[PBEsol] MoSeTe, neutral Te-on-Se antisite (site 1 of 2) in a sheet, 36-atom cell, from the pure elements: formation enthalpy = 0.4 eV
[PBE] ordered AlP0.5As0.5 (Cm), neutral P_i defect, 36-atom cell, chemical potentials of the pure elements (remark: doubtful): formation enthalpy = 3.3 eV
[LDA] ordered NaGa0.5Al0.5O2 (Pc), neutral Al_Ga defect, 32-atom cell, chemical potentials of the pure elements (remark: doubtful: it includes the strain energy of another functional's geometry): formation enthalpy = -2.9 eV
[PBE] ordered WNbAs0.5P1.5 (Fmm2), neutral V_W defect, 24-atom cell, chemical potentials of the pure elements (remark: doubtful: it includes the strain energy of another functional's geometry): formation enthalpy = 1.2 eV
[vdW-DF-cx] LaYTa2O8 (P2), neutral Y-on-Ta antisite (site 2 of 2), 24-atom cell, from the pure elements (remark: doubtful: it includes the strain energy of another functional's geometry): formation enthalpy = 3.9 eV
[r2SCAN+D3(BJ)+SOC] ordered MoSe1.5Te0.5 (P3m1), neutral Se_Te defect, 24-atom supercell at -1.5% equibiaxial strain parallel to (0001), pure elements as reservoirs (remark: doubtful: it includes the strain energy of another functional's geometry): formation enthalpy = -1.0 eV
[r2SCAN] Ru2YSi2 (I4/mmm), neutral V_Ru defect, 25-atom cell, chemical potentials of the pure elements: formation enthalpy = 2.6 eV
[PBEsol] ordered Sn0.8Ge0.2Se0.2Te0.8 (Cm), neutral Ge_i defect, 30-atom cell, chemical potentials of the pure elements (remark: doubtful): formation enthalpy = 2.0 eV
[LDA] Sn2Si5Ge7 (Imm2), neutral Sn vacancy, 28-atom cell, from the pure elements (remark: doubtful: it includes the strain energy of another functional's geometry): formation enthalpy = 2.9 eV
[MACE-MPA-0 (machine-learned potential)] ordered Hf0.25Zr0.5Ti0.25N (Pmm2), neutral Zr_Hf defect, 32-atom cell, chemical potentials of the pure elements: formation enthalpy = 0.3 eV
[PBEsol] ZnKAs (P6_3/mmc), neutral As_Zn defect, 24-atom cell, chemical potentials of the pure elements: formation enthalpy = 1.3 eV
[PBEsol+D3(BJ)] willemite-II Si3N4, neutral V_N defect, in the silicon-rich limit, using a cell of 28 atoms (remark: doubtful: it includes the strain energy of another functional's geometry): formation enthalpy = 3.4 eV
[PBE] MoNb2N3 (Cmcm), neutral C_i defect, 36-atom cell, chemical potentials of the pure elements (remark: doubtful: it includes the strain energy of another functional's geometry): formation enthalpy = 4.6 eV
[r2SCAN] TiZrHfGeO8 (I-4), neutral H_i defect, 24-atom cell, chemical potentials of the pure elements (remark: doubtful: it includes the strain energy of another functional's geometry): formation enthalpy = 2.2 eV
[vdW-DF-C09] ordered Sn0.125Si0.375Ge0.5 (Amm2), neutral Si_Sn defect, 32-atom supercell at -2% equibiaxial strain parallel to (001), pure elements as reservoirs (remark: doubtful: it includes the strain energy of another functional's geometry): formation enthalpy = -0.4 eV
[r2SCAN] Al3As2Sb (I-4m2), neutral Al-on-Sb antisite, 54-atom cell, from the pure elements (remark: doubtful): formation enthalpy = 2.5 eV